Calculated properties

A (210)-oriented surface of cubic Laves phase Zn2Zr was studied in r2SCAN, where its specific surface energy equals 1.82 J/m².
Within r2SCAN, Be4N4Zr (P4/nbm) is found to have a G of 81 GPa and a Young's modulus of 213 GPa.
Within HSE06 (on a learned potential's structures, which DFT didn't relax again where its forces were small, with any size correction from that potential's own relaxations, and in HSE06's lattice), Hf5O13Sc2 (P1) (ion: Cu, by: interstitial, directions: 1) (remark: here with no correction for the supercell's size) is found to have a HSE06 diffusion barrier for interstitial copper along the most favourable path of 1.53 eV.
Within r²SCAN+rVV10, a (110)-oriented surface of LaPbS (P4/nmm) is found to have a specific surface energy of 0.69 J/m².
Within HSE06, As5O12Y3 (I-43m) is found to have a magnetic moment per atom of 0.00 μ_B/atom.
Li2TbYTe4 (Cm) was studied in r²SCAN+rVV10 (remark: 4f moments left out), where its magnetic moment per atom equals 0.00 μ_B/atom.
Os4ZnGa6Si (P2) was studied in r2SCAN, where its magnetic moment per atom equals 0.00 μ_B/atom.
FrPaS3 (Pm-3m) was studied in r2SCAN, where its electronic dielectric permittivity ε_el (r2SCAN meta-GGA) equals 7.50.